First-principles data

We ran LAK with a full core hole on r²SCAN geometries on an O atom (neighbours Ga at 1.78 Å (which has 4 O), Ga at 1.83 Å (4 O), Zn at 2.00 Å (4 O)) in Ga-Zn-O in the amorphous phase (Ga:Zn at. ratio 1:5) (defect-free, quenched sample 1, 1 eV broadening, energy scale calibrated to ZnO's measured peak) (remark: not checked against measurements; a learned potential made the glass) and found that its peak cross-section of the O K-edge absorption (1st of 4 peaks) is 0.80 Mb, its peak cross-section of the O K-edge absorption (2nd of 4 peaks) is 1.10 Mb, its peak cross-section of the O K-edge absorption (3rd of 4 peaks) is 0.60 Mb and its peak cross-section of the O K-edge absorption (4th of 4 peaks) is 0.37 Mb.